Calculated properties

Hacac adsorbed on Al/Ru-terminated RuAl(110), Hacac: acetylacetone (enol); rev-vdW-DF2 (remark: this method missed its lab check); adsorption energy (negative if bound): -1.79 eV; formation energy (against CH4(g), H2O(g) and H2(g)): 3.51 eV
MoO2Cl2 on the bare TaC(100) surface, coverage 0.78 per nm², intact; vdW-DF2 (remark: the same calculation in r2SCAN+rVV10 missed its lab check); adsorption energy (negative if bound): -4.30 eV
CH3CHO on the Al-terminated (100) surface of NiAl; rev-vdW-DF2 (remark: this method missed its lab check); adsorption energy (negative if bound): -2.47 eV; formation energy (against CH4(g), H2O(g) and H2(g)): 0.08 eV
BCl3 on unterminated 4H-SiC(11-20), coverage 0.93 per nm², intact; rev-vdW-DF2//r2SCAN+rVV10 (remark: the same calculation in r2SCAN+rVV10 missed its lab check; at best metastable, as a reacted form is lower in r2SCAN+rVV10); adsorption energy (negative if bound): -3.04 eV
Mo(PF3)6 adsorbed on Si-terminated tetragonal MoSi2(112) precovered with 3.6 CH3 per nm², 1.65 nm² cell; optB88-vdW//rev-vdW-DF2 (remark: the same calculation in rev-vdW-DF2 missed its lab check on clean surfaces); adsorption energy (negative if bound): -0.83 eV; change in adsorption energy from the clean surface (positive if weaker): -0.10 eV
ZnEt2 adsorbed on β-Si3N4(10-10) with 4.5 NH2 and 4.5 NH per nm², coverage 0.76 per nm², intact; HSE06-D3//r2SCAN+rVV10 (remark: not checked against measurements); adsorption energy (negative if bound): -1.17 eV
adsorbed Si2H6 on the Ni-terminated δ-phase Ni2Si(100) slab (lattice parameters b < a < c) with a preadsorbed PF3 coverage of 2.9 nm⁻², 1.05 nm² cell; r2SCAN+rVV10//rev-vdW-DF2 (remark: the same calculation in rev-vdW-DF2 missed its lab check on clean surfaces; the layer rearranges into a higher form than its reference, and a lower one may exist; it may split as it lands); adsorption energy (negative if bound): -3.09 eV; change in adsorption energy from the clean surface (positive if weaker): 0.36 eV
SiH2I2 adsorbed on Si0.5Ge0.5(100)-(2×1), with one Cl on each dimer atom, coverage 0.82 per nm², intact; RPBE-D3//r2SCAN+rVV10 (remark: not checked against measurements; one random arrangement of the alloy; at best metastable, as a reacted form is lower in r2SCAN+rVV10); adsorption energy (negative if bound): -0.31 eV
EtSH adsorbed on bare tetragonal W2N(001), of the β-Mo2N type, coverage 0.68 per nm², intact; rev-vdW-DF2 (remark: the same calculation in r2SCAN+rVV10 missed its lab check; the surface is metastable, as it has a lower form; at best metastable, as a reacted form is lower in r2SCAN+rVV10); adsorption energy (negative if bound): -1.49 eV
SiH(NMe2)3 adsorbed on bare GaN(10-10), coverage 1.01 per nm², intact; rev-vdW-DF2//r2SCAN+rVV10 (remark: not checked against measurements; at best metastable, as a reacted form is lower in r2SCAN+rVV10); adsorption energy (negative if bound): -1.84 eV
CH3CH(CH3)OH(ads) on CH2CHCH2-precovered Ir(111) with a CH2CHCH2 areal density of 2.9 × 10^14 cm⁻², 1.03 nm² cell; rev-vdW-DF2 (remark: this method missed its lab check on clean surfaces; the layer rearranges into a higher form than its reference, and a lower one may exist); adsorption energy (negative if bound): -0.59 eV; change in adsorption energy from the clean surface (positive if weaker): 0.27 eV
Co(EtCp)2 adsorbed on Si-terminated CoSi2(111) precovered with 8.1 H per nm², 1.49 nm² cell; optB88-vdW//rev-vdW-DF2 (remark: the same calculation in rev-vdW-DF2 missed its lab check on clean surfaces; the layer has a lower arrangement that the search missed); adsorption energy (negative if bound): -1.61 eV
SiH2(NHtBu)2 adsorbed on bare Ta(110), coverage 0.81 per nm², intact; r2SCAN+rVV10 (remark: this method missed its lab check; at best metastable, as a reacted form is lower in r2SCAN+rVV10); adsorption energy (negative if bound): -3.53 eV
Ta(NMe2)5 adsorbed on hydroxylated β-Ga2O3(010), with 5.8 terminal OH and 5.8 bridging OH per nm², coverage 0.73 per nm², intact; rev-vdW-DF2//r2SCAN+rVV10 (remark: not checked against measurements); adsorption energy (negative if bound): -0.88 eV
iPrOH adsorbed on fluorinated monoclinic ZrO2(-111), with 18.0 F per nm², coverage 0.75 per nm², intact; r2SCAN+rVV10 (remark: not checked against measurements; the surface is metastable, as it has a lower form; a bond of the surface opens); adsorption energy (negative if bound): -1.46 eV
aniline adsorbed on Si(100)-(2×1), with one Br on each dimer atom, coverage 0.85 per nm², intact; RPBE-D3//r2SCAN+rVV10 (remark: not checked against measurements); adsorption energy (negative if bound): -0.45 eV
NH2 adsorbed on low-cristobalite SiO2(101) with a surface Si–H density of 4.9 nm⁻², coverage 0.61 per nm², intact; RPBE-D3//r2SCAN+rVV10 (remark: not checked against measurements; at best metastable, as a reacted form is lower in r2SCAN+rVV10); adsorption energy (negative if bound): -0.15 eV
SiH(NMe2)3 adsorbed on hydroxylated rutile SnO2(110), with 4.7 terminal OH and 4.7 bridging OH per nm², coverage 0.78 per nm², intact; rev-vdW-DF2//r2SCAN+rVV10 (remark: not checked against measurements; depends on the slab's thickness; at best metastable, as a reacted form is lower in r2SCAN+rVV10); adsorption energy (negative if bound): -0.70 eV
CO-adsorbed fluorinated α-Al2O3(0001) slab with 5.1 terminal and 5.1 bridging F per nm², coverage 0.73 per nm², intact; HSE06-D3//r2SCAN+rVV10 (remark: not checked against measurements); adsorption energy (negative if bound): -0.36 eV
MoOCl4 on Si-terminated Mo3Si(110) with 17.7 Mo atoms per nm² preadsorbed, 1.35 nm² cell; optB88-vdW//rev-vdW-DF2 (remark: the same calculation in rev-vdW-DF2 missed its lab check on clean surfaces; an adsorbed state may be short-lived; it may split as it lands); adsorption energy (negative if bound): -7.82 eV; change in adsorption energy from the clean surface (positive if weaker): -4.32 eV
C2H6 adsorbed on amine-functionalized monoclinic HfO2(001) with bridging NH2 and bridging OH at 3.8 and 3.8 per nm², respectively, coverage 0.95 per nm², intact; HSE06-D3//r2SCAN+rVV10 (remark: not checked against measurements; the surface is metastable, as it has a lower form); adsorption energy (negative if bound): -0.36 eV
tricarbonyl(1,3-cyclohexadiene)ruthenium adsorbed on Mo(110), with half a layer of O in threefold hollows (2×1), coverage 0.89 per nm², intact; r2SCAN+rVV10 (remark: not checked against measurements; a bond of the surface opens); adsorption energy (negative if bound): -2.30 eV
atomic N adsorbed on fluorinated bixbyite Y2O3(111), with 9.3 F per nm², coverage 0.52 per nm²; ωB97M-V//r2SCAN+rVV10 (remark: not checked against measurements; one of several forms of this termination; a bond of the surface opens); adsorption energy (negative if bound): -1.47 eV; adsorption energy (against half a free N2 molecule): 3.54 eV
BCl3 on AlN(0001) terminated by a 3:1 mix of OH and H2O on the top Al atoms, coverage 1.00 per nm², intact; HSE06-D3//r2SCAN+rVV10 (remark: not checked against measurements; the slab has an unscreened polarization field; the surface is metastable, as it has a lower form; a bond of the surface opens); adsorption energy (negative if bound): -2.04 eV
atomic F adsorbed on Si-terminated tetragonal WSi2(112) precovered with 9.6 F per nm², 1.24 nm² cell; rev-vdW-DF2 (remark: this method missed its lab check on clean surfaces; the surface itself rearranges; may include a further rebuilding of the surface); adsorption energy (negative if bound): -4.83 eV; change in adsorption energy from the clean surface (positive if weaker): 0.83 eV
AlH3(N(CH3)3) adsorbed on Al/Co-terminated CoAl(110) precovered with 14.3 Al per nm², 0.91 nm² cell; optB88-vdW//rev-vdW-DF2 (remark: the same calculation in rev-vdW-DF2 missed its lab check on clean surfaces); adsorption energy (negative if bound): -1.74 eV
RuCp2 adsorbed on GaAs(100)-(2×2), ending in As dimers with one H each, coverage 0.78 per nm², intact; HSE06-D3//r2SCAN+rVV10 (remark: not checked against measurements); adsorption energy (negative if bound): -0.84 eV
AlCl3 adsorbate on the aluminum-terminated (110) face of Al3Ta already covered by 17.2 additional aluminum atoms per square nanometer, 1.4 nm² cell; RPBE//rev-vdW-DF2 (remark: the same calculation in rev-vdW-DF2 missed its lab check on clean surfaces); adsorption energy (negative if bound): -0.44 eV; change in adsorption energy from the clean surface (positive if weaker): 1.01 eV
SiMe3(NMe2) adsorbed on fluorinated hexagonal La2O3(0001), with 15.0 F per nm², coverage 0.83 per nm², intact; ωB97M-V//r2SCAN+rVV10 (remark: not checked against measurements; one of several forms of this termination; the surface is metastable, as it has a lower form); adsorption energy (negative if bound): -1.24 eV
Sn(NMe2)4 adsorbed on fluorinated bixbyite In2O3(111), with 3.4 bridging F per nm², coverage 0.56 per nm², intact; r2SCAN+rVV10 (remark: not checked against measurements; a bond of the surface opens); adsorption energy (negative if bound): -2.94 eV
atomic F adsorbed on Si-terminated MnP-type RhSi(011) (axes b < a < c) precovered with 15.2 Si per nm², 1.58 nm² cell; r2SCAN+rVV10//rev-vdW-DF2 (remark: the same calculation in rev-vdW-DF2 missed its lab check on clean surfaces); adsorption energy (negative if bound): -5.41 eV; change in adsorption energy from the clean surface (positive if weaker): 0.01 eV
Al(CH3)3 adsorbed on Al-terminated Al3Ti(110) precovered with 17.1 Al per nm², 1.4 nm² cell; r2SCAN+rVV10//rev-vdW-DF2 (remark: the same calculation in rev-vdW-DF2 missed its lab check on clean surfaces); adsorption energy (negative if bound): -0.69 eV